With LDA, we obtain for BiCo₂GaNb₂ (No. 122) (remark: doubtful) an electron band mass of 0.26 m0.
Calculations on C26H8F4N4S2 (P21/c) (at 1 GPa) with r²SCAN (remark: doubtful) yield an electron band mass of 1.82 m0.
With rVV10, we obtain for C14H10N4O4 (P-1) (-2.4% uniaxial strain along [100]) an electron band mass of 3.31 m0.
With r2SCAN+rVV10, we obtain for C₄H₅ClN₂O₄ (No. 14) (at 4.5 GPa) an electron band mass of 2.52 m0.
Calculations on H₃Se₂ (No. 1) (at 2 GPa) with r2SCAN+D3(BJ) yield an electron band mass of 0.36 m0.
Calculations on C₁₈H₁₀Cl₂O₂S₂ (No. 14) with mTASK yield an electron band mass of 2.35 m0.
Experiment gives unstrained TeZn (phase not stated) an electron mass of 0.124 m_e (1.5 K, polaron mass). With TASK, we obtain for hexagonal TeZn (No. 186) (-3% biaxial strain in the (11-20) plane) an electron band mass of 0.22 m0.
Calculations on B₂O₉S₂ (No. 5) (+1% biaxial strain in the (001) plane) with mTASK yield an electron band mass of 0.94 m0.
With r2SCAN+D3(BJ), we obtain for C₁₀H₈I₂F₂N₂Pt (No. 2) (at 0.5 GPa) (remark: doubtful) an electron band mass of 2.17 m0.
With WC, we obtain for LaNa₂Se₄Y (No. 10) (remark: doubtful) an electron band mass of 0.51 m0.
Calculations on AsBiCuRb₅ (No. 160) with GGA-PBEsol yield an electron band mass of 0.15 m0.
With MS2, we obtain for GaLiO₂ (No. 166) an electron band mass of 0.33 m0.
With GGA-PBEsol, we obtain for Cd₂HfO₆Ti (No. 146) (-3% uniaxial strain along [0001]) an electron band mass of 0.81 m0.
With HSE, we obtain for GeMgO₃ ilmenite (-0.5% uniaxial strain along [1-100]) an electron band mass of 0.35 m0.
With SCAN, we obtain for Li2SiSe3 (Cmc21) an electron band mass of 0.58 m0.
With LAK, we obtain for Ti3Si2GeN8 (Cm) (at 10 GPa) an electron band mass of 1.14 m0.
With r²SCAN, we obtain for CaPbSn₂Te₄ (No. 74) (Imma order with 62% unlike pairs) an electron band mass of 0.10 m0.
Calculations on Al₃Ga₅Se₅Te₃ (No. 156) (at 2 GPa) with r2SCAN+D3(BJ) yield an electron band mass of 0.44 m0.
With HSE, we obtain for ZnGa2SnO6 (R3) (+3% uniaxial strain along [11-20]) an electron band mass of 0.24 m0.
When Cd2GeO4 (amorphous) is measured, the electron mass is 0.33 m_e. With r²SCAN, we obtain for Cd₂GeO₄ (No. 139) an electron band mass of 0.19 m0.
With HSE06+D3, we obtain for C₂F₆Hg₂O₆S₂ (No. 2) (at 1.5 GPa) (remark: doubtful) an electron band mass of 5.81 m0.
With r2SCAN+SOC, we obtain for Cd₂PbSeTe₂ (No. 156) (at 0.5 GPa) an electron band mass of 1.52 m0.
With GGA-PBEsol, we obtain for HfNi₄Sb₄Ti₂ (No. 40) an electron band mass of 1.26 m0.
Calculations on PbLa2O4 (Cmcm) with PBEsol+D3 yield an electron band mass of 0.63 m0.
Calculations on NaNbS2 (P-6m2) (-3% biaxial strain in the (0001) plane) with r²SCAN yield an electron band mass of 0.49 m0.
Calculations on Cd₄Se₅Zn (No. 82) (-3.6% biaxial strain in the (001) plane, other dimensions held) with HSE yield an electron band mass of 0.12 m0.
With GGA-PBEsol, we obtain for AgAlCd₂Te₄ (No. 121) an electron band mass of 0.08 m0.
With optB88-vdW, we obtain for HfZr3S6Se2 (P3m1) (remark: doubtful: the gap is so narrow that the bands may be inverted) an electron band mass of 0.74 m0.
Calculations on orthorhombic AgCNS (No. 58) (+2% uniaxial strain along [001], other dimensions held) with GGA-PBEsol yield an electron band mass of 0.62 m0.
With GGA-PBEsol, we obtain for Cs₂CuKRb₂Sb₂ (No. 166) (-1% biaxial strain in the (10-10) plane) an electron band mass of 0.19 m0.
Calculations on C₁₂H₁₆Cl₄N₂O₆Pt (No. 2) (at 8 GPa) with r2SCAN+D3(BJ) yield an electron band mass of 1.27 m0.
Calculations on HfSiO4 (Cmmm) with WC yield an electron band mass of 0.52 m0.